ScRhCuSi2 [F222] was studied in HSE06, where its D(E) averaged from about 0.4 eV below to about 0.4 eV above E<sub>F</sub> equals 0.439 states/eV per atom.
Within AM05, Co3IrPt8 [C2/m] is found to have a D(E) averaged from about 0.4 eV below to about 0.4 eV above E<sub>F</sub> of 1.199 states/eV per atom, a spin polarization near the Fermi level of -30.74 % and a largest single-site spin moment (m<sub>max</sub>) of 1.965 Bohr magnetons.
orthorhombic Ba-Zn-Sn compound BaZnSn [Cmcm, #63] was studied in r2SCAN, where its D(E) averaged from about 0.4 eV below to about 0.4 eV above E<sub>F</sub> equals 0.286 states/eV per atom.
Within rVV10, monoclinic Zr<sub>2</sub>Hf<sub>2</sub>Se<sub>4</sub>STe<sub>3</sub> [Pm, #6] is found to have a D(E) averaged from about 0.4 eV below to about 0.4 eV above E<sub>F</sub> of 0.224 states/eV per atom and a maximum phonon frequency at Γ (simulation cell) of 281.6 cm^-1.
Within PBEsol, monoclinic Fe<sub>6</sub>La<sub>3</sub>SiGe<sub>2</sub> [C2/m, #12] (remark: doubtful: it relaxed to a cell whose proportions differ from the given one's by over 8%) is found to have a D(E) averaged from about 0.4 eV below to about 0.4 eV above E<sub>F</sub> of 0.832 states/eV per atom, a spin polarization near the Fermi level of -6.95 %, a Hill shear modulus of 44.50 GPa, a polycrystalline Young's modulus (Hill) of 117.3 GPa, a maximum phonon frequency at Γ (simulation cell) of 413.6 cm^-1 and a largest single-site spin moment (m<sub>max</sub>) of 1.391 Bohr magnetons.
trigonal TiWSe<sub>3</sub>Te [P3m1, #156] was studied in LDA, where its D(E) averaged from about 0.4 eV below to about 0.4 eV above E<sub>F</sub> equals 0.437 states/eV per atom.
orthorhombic barium vanadium nitride BaVN<sub>3</sub> [Cmcm, #63] was studied in PBEsol, where its D(E) averaged from about 0.4 eV below to about 0.4 eV above E<sub>F</sub> equals 0.232 states/eV per atom.
Within r2SCAN, tetragonal Zr-Ti-Cu-Ag compound Zr<sub>6</sub>Ti<sub>4</sub>CuAg [I4/mmm, #139] is found to have a D(E) averaged from about 0.4 eV below to about 0.4 eV above E<sub>F</sub> of 1.082 states/eV per atom.
monoclinic hafnium molybdenum tin sulfide HfMoSn<sub>2</sub>S<sub>8</sub> [C2/m, #12] (at 0.5 GPa) was studied in r2SCAN, where its D(E) averaged from about 0.4 eV below to about 0.4 eV above E<sub>F</sub> equals 0.434 states/eV per atom.
Within HSE06, LuSc2S4 [C2/m] is found to have a D(E) averaged from about 0.4 eV below to about 0.4 eV above E<sub>F</sub> of 0.242 states/eV per atom and a mixing enthalpy with respect to C2/m Sc<sub>3</sub>S<sub>4</sub> and C2/m Lu<sub>3</sub>S<sub>4</sub> of 0.338 meV/atom.
Within LDA, trigonal Pd-Cu-In compound PdCuIn<sub>2</sub> [P-3m1, #164] is found to have a D(E) averaged from about 0.4 eV below to about 0.4 eV above E<sub>F</sub> of 0.406 states/eV per atom.
Within optB88-vdW, tetragonal yttrium osmium silicide YOs<sub>2</sub>Si<sub>2</sub> [I4/mmm, #139] is found to have a D(E) averaged from about 0.4 eV below to about 0.4 eV above E<sub>F</sub> of 0.558 states/eV per atom.